Calculated properties

intermetallic CaZn2GaAl (space group I-4m2)
functional: PET-OMAD-S (machine-learned potential)
E_form: -0.3 eV/atom

Hf5In (space group P4/mmm)
functional: N12
E_form: 0.0 eV/atom

intermetallic YTi2 (space group R-3m)
functional: rSCAN
E_form: 0.3 eV/atom

intermetallic Mg3Pt2In (space group P4/mmm)
functional: GGA-PBEsol
E_form: -0.6 eV/atom

intermetallic Y2ZrCu3 (space group P-3m1)
functional: BLYP
remark: doubtful: it includes the strain energy of another functional's geometry
E_form: -0.2 eV/atom

Al5As3Se3 (space group Pmm2)
functional: MS1
E_form: -0.8 eV/atom

Pb2GeSSe2 (space group Imm2)
functional: r2SCAN+SOC
remark: doubtful: it includes the strain energy of another functional's geometry
E_form: -0.4 eV/atom

SnPt2S2Te4 (space group C2/m)
functional: LDA
remark: doubtful: it includes the strain energy of another functional's geometry
E_form: -0.4 eV/atom

intermetallic LaTi3 (space group Cmmm)
functional: GGA-PBEsol
E_form: 0.3 eV/atom

lutetium gold silicide (LuAuSi) (space group P6_3/mmc)
functional: GGA-PBEsol
E_form: -0.8 eV/atom

intermetallic CoNi2Cu (space group R-3m)
functional: GGA-PBEsol
E_form: 0.0 eV/atom

barium palladium copper silicide (BaPdCuSi) (space group R3m)
functional: HSE
remark: doubtful: it includes the strain energy of another functional's geometry
E_form: -0.5 eV/atom

tantalum niobium nitride (Ta2NbN3) (space group Cm)
functional: r²SCAN
E_form: -1.3 eV/atom

intermetallic IrPtAl2 (space group Fm-3m)
functional: r²SCAN
E_form: -0.9 eV/atom

In2Ga4Te3SSe2 (space group Cm)
functional: r2SCAN+D3(BJ)
E_form: -0.5 eV/atom

GeCl2 (space group Pnma)
functional: LDA
E_form: -0.9 eV/atom

Ca2Zn3SSe4 (space group R3m)
functional: SevenNet-0 (machine-learned potential)
E_form: -1.1 eV/atom

AuCd-type NbPt
functional: MS-B86bl
remark: doubtful: it includes the strain energy of another functional's geometry
E_form: -0.7 eV/atom

intermetallic TiPb (space group Cmcm)
functional: HSE
E_form: 0.1 eV/atom

Hf2TaAlC4 (space group Pmmm)
functional: r²SCAN
E_form: -0.6 eV/atom

rubidium copper selenide (RbCu3Se2) (space group P-3m1)
functional: r²SCAN
E_form: -0.5 eV/atom

calcium indium nitride (Ca3InN) (space group Pm-3m)
functional: r²SCAN
E_form: -0.8 eV/atom

intermetallic Ba2CuZnGa2 (space group P-6m2)
functional: TM
remark: doubtful: it includes the strain energy of another functional's geometry
E_form: -0.2 eV/atom

SrTiN2 (space group I-42d)
functional: optB88-vdW
E_form: -1.6 eV/atom